DFT results

| formula | space group | case | method | remark | calculated Eg^dir [eV] |
|---|---|---|---|---|---|
| tetragonal KLaSn2O6 | I-42m | - | HSE06@PBE | - | 2.910 |
| hexagonal Ba3SeTe2 | P-6m2 | - | r2SCAN | - | 2.404 |
| tetragonal ordered Ge0.5Si2.5N4 | I-4 | (001) in-plane biaxial strain of +3%, no out-of-plane cell relaxation | HSE06@PBE | - | 4.824 |
| trigonal InScO3 | P3m1 | keeping the LuScO3 lattice | r2SCAN | - | 2.671 |
| HfZrO4 | Cmmm | at 4 GPa | HSE06@PBE | - | 5.731 |
| trigonal BaPb2Bi2 | P-3m1 | - | LAK | doubtful: it relaxed to a cell whose proportions differ from the given one's by over 8% | 0.961 |
| trigonal MgCaZnO3 | P3m1 | - | PBE0 | - | 4.147 |
| tetragonal K2HgO2 | I4/mmm | -0.5% uniaxial strain parallel to [110] | HSE06@PBE | - | 3.790 |
| tetragonal ordered Ba0.5Ca0.5TiO3 | P4mm | - | PW91 | - | 1.966 |
| monoclinic Cs3BrI2 | C2/m | - | HSE06@PBE | - | 4.998 |
| tetragonal Sr2MgSn2O7 | P-421m | - | HSE03 | - | 3.696 |
| monoclinic ordered Ge0.125Si0.875 | Pm | +3% shear, axes [010] and [100] | PBEsol | - | 0.242 |
| cubic Rb2AgSbCl6 | Fm-3m | - | WC | - | 2.266 |
| tetragonal ordered Hf0.25Zr0.25Ti0.5O2 | I-4 | - | GW (G0W0 from PBEsol) | - | 5.223 |
| LaYO3 | P3m1 | -3.6% biaxial strain in the (0001) plane, other dimensions held | HSE06@PBE | - | 6.324 |
| rhombohedral TiVO3 | R-3 | - | PBE | - | 0.488 |